First-principles data

Compound, Space group, Case, Functional, Remark, Result
AlInGa₂N₂As₂, "Pm, monoclinic", (001)-plane biaxial strain: +4.5%, PET-OMat-S (machine-learned potential), without LO-TO splitting, top zone-centre optical mode 497 cm⁻¹
Be₂CdSe₂Te, "Cmc2₁, orthorhombic", -, r2SCAN, -, softest optical mode frequency at q = 0 (negative if unstable) 50.56 cm⁻¹; average electronic part of the relative permittivity 6.592; n∞ (orientational average) 2.568
yttrium niobium nitride (YNbN₂), "P6₃/mmc, hexagonal", "+4.5% (0001) biaxial strain, out-of-plane dimension fixed", r2SCAN, -, calculated minimum direct energy gap 0.532 eV
Ca-Rh-Ni-Zn compound Ca₂RhNiZn, "Imm2, orthorhombic", 6 GPa, HSE06, -, electronic density of states near the Fermi level (within about 0.2 eV) 0.304 states/eV per atom
lead hafnium titanium oxide (Pb₂HfTiO₆), "Imm2, orthorhombic", 4 GPa, PBEsol, -, softest optical mode frequency at q = 0 (negative if unstable) 22.85 cm⁻¹
Sr-Ca-Sn compound SrCaSn, "F4̄3m, cubic", -, HSE06, -, VRH Poisson's ratio 0.226; polycrystalline P-wave velocity 3.981 km s⁻¹; polycrystalline shear wave velocity 2.369 km s⁻¹; Debye temperature from elastic constants 229.2 K
Rb₂LuGaBrCl₅, "P1, triclinic", -, r2SCAN, -, polycrystalline shear wave velocity 1.050 km s⁻¹; Debye temperature from elastic constants 111.3 K
titanium tantalum carbide (Ti₂Ta₂C₃), "C2/m, monoclinic", -, HSE06, -, calculated electronic band gap 0.00 eV